Calculated properties

the bimolecular surface reaction of WCl5 and AlH3Cl adsorbates to WHCl5 and AlH2Cl adsorbates on the (110) face of tungsten was studied in harmonic transition-state theory on optB88-vdW//rev-vdW-DF2 (remark: the same calculation in rev-vdW-DF2 missed its lab check on barriers; the path's real top is probably higher; only an estimate, as no saddle converged), where its log10 of the site-normalized forward rate constant in s⁻¹ at unit coverages, 200 °C equals 1.3, its log10 of the site-normalized forward rate constant in s⁻¹ at unit coverages, 300 °C equals 3.4 and its log10 of the site-normalized forward rate constant in s⁻¹ at unit coverages, 400 °C equals 4.9.
GaN(0001) after 3.8 HCl per nm² adsorb on a surface having three Ga–OH and one Ga–H2O per four top-layer Ga atoms (surface unit cell of 1.05 nm²) was studied in r2SCAN+rVV10 (remark: a rebuilt layer, which a real surface needn't reach; the polar slab has an unscreened field; the starting surface has a lower form), where its total number of ruptured back bonds in the cell equals 7.
Interstitial H (0.9 Å outside the electrode's outer plane; nearest its centre are H at 0.0 Å, Al at 1.8 Å and Ti at 2.0 Å) in a stack of a-HfO2 between two Ti3AlC(001) contacts was studied in PBEsol on r2SCAN geometries (remark: atoms' shifts narrowly missed their lab check; one small model of the interface; the stack's own moments are left out), where its initial-state shift in the 4f binding energy of one hafnium atom caused by the defect centered 2.9 Å away equals -0.01 eV, its initial-state shift in the 2p binding energy of one aluminum atom caused by the defect centered 3.1 Å away equals -0.02 eV, its initial-state shift in the 2p binding energy of one titanium atom caused by the defect centered 3.2 Å away equals -0.15 eV, its initial-state shift in the 1s binding energy of one oxygen atom caused by the defect centered 3.2 Å away equals 0.03 eV, its defect-induced C 1s core-level binding energy shift (initial-state approximation, mean of 2 atoms at 3.6 Å from the defect centre) equals 0.01 eV and its initial-state shift in the 4f binding energy of one hafnium atom caused by the defect centered 3.6 Å away equals 0.05 eV.
Cd migration by the vacancy mechanism in TiTaN2 in I41/amd (an ordered alloy, on N's site, paired with a vacancy of N) was studied in DFT-r2SCAN, where its net atomic charge of Cd from Bader analysis, lowest-energy state equals -0.58 e, its Cd magnetic moment in the lowest-energy configuration equals 0 Bohr magnetons, its relaxation volume in the lowest-energy state equals 14.4 Å³, its minimum Cd-Ti distance in the ground state equals 2.38 Å, its minimum Cd-Ta distance in the ground state equals 2.49 Å and its minimum Cd-N distance in the ground state equals 2.79 Å.
zinc blende AlN co-doped with 25% Zn and 8.33% Mo on the cation sites (unstressed, disorder represented by a single Al32Zn12Mo4N48 quasirandom cell) was studied in DFT (LDA) (remark: not checked against measurements; an electronic state is unsure; a structure has almost no gap, so the k-mesh may be too coarse), where its ΔE relative to wurtzite equals -29.1 meV per formula unit.
Within r2SCAN+rVV10//rev-vdW-DF2, decomposition of Pt(PF3)* to Pt* + PF3* on Si-terminated PtSi(011), axes b < a < c, pre-dosed with 10.1 Si per nm² (1.58 nm² surface supercell) (remark: this method puts whole depositions too far uphill; the surface itself rearranges) is found to have a reaction energy for separately adsorbed reactants and products of 0.94 eV.
An O atom (neighbours Ga at 1.88 Å (which has 5 O), Ga at 2.02 Å (6 O), In at 2.17 Å (6 O), In at 2.33 Å (6 O); 2.68 Å from the defect) at an O vacancy (charge +2; the missing O was bonded to 1 In and 2 Ga; nearest metals Ga at 2.1 Å, In at 2.1 Å, Ga at 2.2 Å, Ga at 2.6 Å and Ga at 3.4 Å) in amorphous InGaO_x (In/Ga = 1/2) was studied in r2SCAN with half a core hole (remark: such values missed their lab check; a learned potential made the glass; includes a lasting rearrangement of the glass), where its O K-edge XAS onset shift vs. the same atom in the defect-free structure equals -0.10 eV and its change in oxygen K-edge X-ray absorption centroid energy from that of the same atom without the defect equals -0.48 eV.
Within PBEsol ΔSCF on r2SCAN+rVV10 geometries, a Cl atom (bonded to 2 La of the surface) of reacted SiH2Cl2 (split into ClH2Si (on La and O) and Cl (on La)) on hexagonal La2O3 with a bare (0001) surface (at a coverage of 0.83/nm²) (remark: its lab check passed, but had no case like this; other products may be lower; a little less sure, as it converged slowly) is found to have a Cl 2p3/2 binding energy (referenced to the vacuum level of the adsorbate-free surface, calibrated to one measured line) of 202.49 eV.
A P-for-Si substitution adjacent to a P-for-Si substitution in sinoite (Si2N2O) (charge-state-specific ground-state geometry) was studied in DD-r2SCAN (remark: the pair may not be bound; not checked against measurements), where its lowest diagonal component of the elastic dipole tensor in its principal axes, for charge state +2 and a Fermi level at the valence band edge (positive if it swells the crystal) equals -18.1 eV, its middle of the three eigenvalues of the elastic dipole P, charge state q = +2, Fermi level pinned at the VBM, P > 0 for expansion equals -14.8 eV and its P_1 in the +2 charge state for E_F = E_v (elastic dipole principal values ordered P_1 ≥ P_2 ≥ P_3, positive for dilatation of the crystal) equals -11.3 eV.
Within RPBE on rescaled rev-vdW-DF2 geometries, Ta in place of one Si atom in the top plane of the Co/Si-terminated CoSi2(110) surface (remark: the same calculation in rev-vdW-DF2 missed its lab check on pure metals) is found to have a substitutional formation energy E_form (Ta supplied by solid tantalum, Si removed to solid silicon) of 1.01 eV and an energy of the impurity at this site relative to the same kind of site 3.8 Å deep (negative means more stable here) of 0.55 eV.
An ordered substitutional alloy with Ir occupying 1/16 of the Ru sites in Ru in P63/mmc (P-6m2 Ru15Ir cell, zero net charge, [0001] tensile loading, transverse and shear stresses relaxed) was studied in DFT-r2SCAN, where its strain energy at 11% tensile strain equals 241.2 meV per atom, its strain energy at 12.5% tensile strain equals 294.5 meV per atom and its strain energy at 15% tensile strain equals 380.5 meV per atom.
Ir(CH2CHCH2)3* → Ir(CH2CHCH2)2* + CH2CHCH2* on Ir(211) precovered with 7.7 O atoms/nm² (1.82 nm² surface supercell) was studied in optB88-vdW//rev-vdW-DF2 (remark: the same calculation in rev-vdW-DF2 missed its lab check on clean surfaces' barriers; it binds differently on the clean surface), where its ΔΔE_TS (covered − clean, each vs. gas phase) equals 3.81 eV.
Within r2SCAN on r2SCAN+rVV10 geometries, the adsorbed product of the step O-WCl4* + AlHMe2 → O-WHCl3* + AlMe2Cl (earlier: WCl5 binds at O-H and loses Cl as HCl) on SiO2(101) (α-cristobalite, single SiOH: 4.9 nm⁻²) (at a coverage of 0.61/nm²) (remark: the product may have lower forms) is found to have a vacuum level (VL) shift due to the adsorbate, referenced to the adsorbate-free surface of 0.39 eV.
A Ga atom (bonded to 4 O; 2.90 Å from the defect) at an O vacancy holding one H (charge -1; as H on metal; the missing O was bonded to 1 In, 1 Ga and 1 Zn; nearest metals Ga at 1.7 Å, In at 2.0 Å, Zn at 2.2 Å, Ga at 3.2 Å and Ga at 3.7 Å) in amorphous 1:4:1 indium-gallium-zinc oxide was studied in LAK on r2SCAN geometries (remark: such values missed their lab check; a learned potential made the glass; metals trap two of the electrons, and in HSE06 such forms are almost never as stable as charge +1), where its ⁷¹Ga C_Q equals 16.9 MHz.
thermal ALD of RuAl on Al-terminated RuAl(100) from Ru(dmbd)(CO)3, then Al(CH3CH(CH2)CH3)3 (doses: 10 Pa for 2 s then 100 Pa for 10 s, with 5 s purges, dmbd: 2,3-dimethylbutadiene) was studied in a mean-field microkinetic model on optB88-vdW//rev-vdW-DF2 (worse than guessing on published processes) (remark: this model missed its lab check; growth from the precursor alone may be false; the model has no sink for the precursor's carbon, so any that stays limits growth; the cycles deposit an excess of the co-reactant's metal, with solid Al2O3 favoured; the co-reactant alone keeps depositing its own metal; not yet steady), where its net areal density of Al atoms added per cycle at 200 °C equals 63 atoms/nm² and its net areal density of Ru atoms added per cycle at 200 °C equals 0.00 atoms/nm².
Within DFT-HSE06, an Ag-for-Zr substitution in baddeleyite (ZrO2) (charge +2, spin 1/2, about C1 symmetry, nucleus: O with 3 Zr at 2.17 to 2.24 Å, with the most spin) (remark: a lower, rearranged state exists) is found to have a ¹⁷O isotropic hyperfine coupling constant of -48.4 MHz, an A_dip(¹⁷O) (A∥ = A_iso + 2A_dip) of -122 MHz, a ¹⁷O C_Q of -13.4 MHz, a quadrupolar asymmetry parameter η_Q of 0.05, a net spin within the atom's Voronoi cell of 0.802 electrons and a s-projected spin magnetization within the atom's PAW sphere of 0.012 electrons.
Within PBEsol ΔSCF on r2SCAN geometries, a tellurium divacancy in CdTe (charge 0, atom: Cd with 3 Te at 2.77 Å, 3.4 Å from the defect) (remark: such values missed their lab check, which had only other elements) is found to have a change in cadmium 3d binding energy from its perfect-crystal value of 0.39 eV.
Within rev-vdW-DF2//r2SCAN+rVV10, the ligand transfer F* + TiCl4 → Cl* + TiFCl3, which hands Cl to a top Al atom (originally bonded to 5 F; already with 1 Cl in place of as many F) on five-coordinate site of α-AlF3(01-12) (surface unit cell of 1.92 nm²) (remark: r2SCAN+rVV10 missed its lab check on barriers; a higher saddle may lie on the way; no saddle was found; other bonds change too; the barrier may be largely the molecule's release from another site; the ligand ends on another atom) is found to have an effective activation energy E_a,eff (largest uphill climb from any state to a later one, desorption included) of 1.39 eV.
A vanadium-for-Hf substitution in monoclinic HfO2 in P21/c (charge +2, spin 1/2, about C1 symmetry, nucleus: O with 3 Hf at 2.05 to 2.14 Å, 2.55 Å from the atom with the most spin) was studied in r2SCAN on HSE06 geometries (remark: a lower, rearranged state exists; in a test radical the isotropic part was over 25% off the all-electron value), where its ¹⁷O isotropic hyperfine coupling constant equals -23.7 MHz and its A_dip(¹⁷O) (A∥ = A_iso + 2A_dip) equals -22.8 MHz.
Within DD-PBE0, F_O in a-Ga2O3 (O site originally coordinated by three Ga atoms at 1.79, 1.86 and 1.98 Å) (remark: a learned potential made the glass; not checked against measurements; one site in one model) is found to have a Fermi level, counted upwards from the conduction band minimum, at which the ion takes two electrons and parts into a neutral O vacancy and a distant ion (charge +1) of -0.91 eV.
An H atom (of a hydroxyl; nearest O at 0.967 and 2.08 Å; its O has Zn at 2.00 Å (which has 3 O), In at 2.08 Å (6 O)) at interstitial H (charge -1; as a hydroxyl; nearest metals Zn at 2.5 Å, In at 2.5 Å, Zn at 2.5 Å, In at 2.6 Å and Zn at 2.6 Å) in amorphous InGaZnO4 (cooled at 3 K/ps) was studied in HSE06 on r2SCAN geometries (remark: such values missed their lab check, which had only other elements; a learned potential made the glass; it may ionize in a larger cell; metals trap two of the electrons, and in HSE06 such forms are almost never as stable as charge +1; includes a lasting rearrangement of the glass), where its nuclear quadrupole coupling constant C_Q of ²H equals 0.290 MHz and its η_Q equals 0.08.
Within r2SCAN-D4/SMD//B3LYP-D4, acid hydrolysis of the Si–O bond in the SiO2 cluster model Si(OSiH3)F2-OSiH3 by aqueous H3O⁺ (+1 explicit H₂O, etchant 1 mol/L, alternative associative pathway (not the lowest-barrier one found)) (remark: this method missed its lab check; with so few waters the barrier may be far off) is found to have a Gibbs free energy barrier at 25 °C (largest rise from the reactants or any preceding minimum) of 110.2 kJ mol⁻¹.
the aqueous equilibrium [In(H3SiO4)(H2O)5]²⁺ + H3SiO4⁻ ⇌ [In(H3SiO4)2(H2O)5]⁺ (ligand, in any protonation state: silicate) was studied in PBE0-D3(BJ)/SMD//B3LYP-D4 with no outer waters (remark: the same calculation in ωB97M-V/SMD missed its lab check; the method's mean absolute error on like measurements is 10.0 log units), where its lg K for complex formation at 25 °C equals 10.2.
Within rev-vdW-DF2//r2SCAN+rVV10, the reaction OH(surface) + HBr(g) → Br(surface) + H2O(g) on hydroxylated bixbyite Y2O3(111), with 3.1 bridging OH per nm², after replacing 2.1 OH per nm² by Br (surface unit cell of 1.94 nm²) (remark: not checked against measurements) is found to have an avg. reaction energy, zero to current coverage of -0.90 eV and an interval-averaged reaction energy (coverage from 1.0/nm² to the current coverage) of -0.71 eV.
Within r2SCAN molecular dynamics, the recoil ejection of SiH2 from the surface of H/Si0.5Ge0.5(100)-(2×1) (1 H per dimer atom) + HF (2.4 nm⁻²) (SiH2 launched as a whole with 5.216 eV along the outward normal, its Si having 2 bonds to surface Ge and lying 2.95 Å below the outermost atom, 1.22 nm² surface cell, T = 0 K, single trajectory) is found to have a restoring force on the SiH2 group at t = 10.3 fs of 3.01 eV/Å, a restoring force on the SiH2 group at t = 20.8 fs of 3.34 eV/Å, a restoring force on the SiH2 group at t = 34.3 fs of 2.12 eV/Å, a restoring force on the SiH2 group at t = 55.3 fs of 0.64 eV/Å, a restoring force on the SiH2 group at t = 83.8 fs of 0.13 eV/Å and a restoring force on the SiH2 group at t = 115.3 fs of -0.06 eV/Å.
Within HSE06 on r2SCAN geometries, an O atom (bonded to 1 Ga and 2 Zn; 2.66 Å from the defect) at an O vacancy holding one H (charge +1; as H on metal; the missing O was bonded to 2 Ga and 1 Zn; nearest metals Ga at 1.6 Å, Zn at 2.4 Å, Ga at 2.4 Å, Ga at 3.1 Å and Ga at 3.1 Å) in amorphous GaZnO_x (Ga/Zn = 2/1) (remark: such values missed their lab check; a learned potential made the glass) is found to have a ¹⁷O quadrupolar coupling constant C_Q of 4.42 MHz.
gaseous Cu(NH2) (name: amidocopper) was studied in binary-encounter-Bethe (BEB) theory on G0W0 levels//ωB97X-D3(BJ) (remark: not checked against measurements), where its total electron impact ionisation cross-section at 70 eV equals 6.95 Å², its total electron impact ionisation cross-section at 100 eV equals 7.17 Å², its total electron impact ionisation cross-section at 200 eV equals 6.52 Å², its total electron impact ionisation cross-section at 500 eV equals 4.48 Å² and its total electron impact ionisation cross-section at 1000 eV equals 2.93 Å².
Within ωB97M-V/SMD//B3LYP-D4, TS-4 in the aqueous HCl etching of GeO, modelled as Ge-O bond cleavage in the Ge(OH)-OGeOH cluster (3 further explicit waters, etchant at 1 mol/L, its parts already together, associative path; at this point: Ge-Cl forms and Ge-O breaks) is found to have a Wiberg bond index of the Ge–O bond to the leaving group of 0.35, an IAO atomic charge at the Ge centre of 0.82 e, a q_IAO(leaving O) of -0.78 e and a Wiberg bond index (WBI) for the incipient Ge–Cl bond of 0.39.
initially bare β-Si3N4(10-10), after adsorbing 3.0 HBr per nm² (1.32 nm² cell) was studied in r2SCAN+rVV10 (remark: a rebuilt layer, which a real surface needn't reach; from a provisional projection), where its initial-state average ICOHP of the back bonds to N left unbroken, for surface Si that gains 1 added Br neighbors equals -9.26 eV and its back-bond strength as mean ICOHP after modification, intact Si–N bonds of surface Si bonded to 1 added Br equals -8.06 eV.
Within r2SCAN-D4/SMD//B3LYP-D4 with no outer waters and a literature proton hydration energy, the aqueous redox pair [Cu(C2H6O2)(H2O)5]²⁺ / [Cu(C2H6O2)(H2O)2]⁺ + 3 H2O (ligand, in any protonation state: ethylene glycol) (remark: the same calculation in ωB97M-V/SMD missed its lab check; the method's mean absolute error on like measurements is 0.26 V) is found to have a standard potential E° vs. SHE of 0.26 V.
Within r2SCAN+rVV10, the reaction Al-O + CH3OH → Al-OCH3 + H-O of one molecule with one Al-O bond in vitreous LaAlO3 (for cleavage of an individual 1.72 Å Al–O bond chosen for a low-lying transition state, target Al bearing 4 O, departing O shared by 1 Al and 2 La at 103° and 143° to that bond) (remark: this method missed its lab check on reaction energies; a learned potential made the glass; other bonds change too; the search is unsure in glasses with a metal; the attacked bond doesn't fully break) is found to have a change in Gibbs free energy on reaction at 1 bar per gaseous species and 25 °C of 1.13 eV, a change in Gibbs free energy on reaction at 1 bar per gaseous species and 400 °C of 1.88 eV and a change in Gibbs free energy on reaction at 1 bar per gaseous species and 900 °C of 2.83 eV.
a single Au adatom on Pt(100) was studied in DFT-PBEsol (remark: the same calculation in r2SCAN+rVV10 missed its lab check on metal adatoms), where its adsorption energy relative to the free atom (negative = bound) equals -3.905 eV.